* rhombohedral Mg3Al2O6 in R3m: SevenNet-l3i5 (machine-learned potential) minimum optical phonon frequency ω_min at the Γ point (imaginary modes negative) 83.60 cm-1
* tetragonal Ti2MnIn in P4/mmm: MACE-MPA-0 (machine-learned potential) (remark: doubtful: it relaxed to a cell whose proportions differ from the given one's by over 8%) minimum optical phonon frequency ω_min at the Γ point (imaginary modes negative) 73.59 cm-1
* hexagonal UReB3 in P6_3/mmc, (0001) in-plane biaxial strain of +2.4%: r²SCAN minimum optical phonon frequency ω_min at the Γ point (imaginary modes negative) 121.4 cm-1
* orthorhombic Fe3Pd in Pmmn: PBEsol minimum optical phonon frequency ω_min at the Γ point (imaginary modes negative) 48.12 cm-1
* tetragonal Hg2BeSTe2 in I-4m2: r²SCAN minimum optical phonon frequency ω_min at the Γ point (imaginary modes negative) 20.33 cm-1
* Pd3NiCu2 in P4/mmm: PBEsol minimum optical phonon frequency ω_min at the Γ point (imaginary modes negative) 109.7 cm-1
* orthorhombic CrBrI2 in Cmcm: rVV10 (remark: not the ground state) minimum optical phonon frequency ω_min at the Γ point (imaginary modes negative) 39.25 cm-1
* trigonal AuCu3Sn4 in P-3m1: PBEsol minimum optical phonon frequency ω_min at the Γ point (imaginary modes negative) 58.74 cm-1
* rhombohedral NdMgPO in R-3m: MACE-MPA-0 (machine-learned potential) minimum optical phonon frequency ω_min at the Γ point (imaginary modes negative) 85.60 cm-1
* Y3In2N5 in Immm: PBEsol minimum optical phonon frequency ω_min at the Γ point (imaginary modes negative) 85.64 cm-1
* trigonal In6NP4As in P3m1: GFN1-xTB (tight binding) minimum optical phonon frequency ω_min at the Γ point (imaginary modes negative) 16.15 cm-1
* rhombohedral Hg2Zn2S3Te in R3m: Stillinger-Weber (force field) minimum optical phonon frequency ω_min at the Γ point (imaginary modes negative) 33.46 cm-1
* Ni2Ag3Cu2 in C2/m: EAM (force field) minimum optical phonon frequency ω_min at the Γ point (imaginary modes negative) 88.73 cm-1
* rhombohedral RbFeF6 in R-3m: PBEsol minimum optical phonon frequency ω_min at the Γ point (imaginary modes negative) 23.22 cm-1
* cubic V6RhPd in Pm-3: MACE-MPA-0 (machine-learned potential) minimum optical phonon frequency ω_min at the Γ point (imaginary modes negative) 95.98 cm-1
* trigonal V3Fe2Pt in P3m1: PBEsol minimum optical phonon frequency ω_min at the Γ point (imaginary modes negative) -105.2 cm-1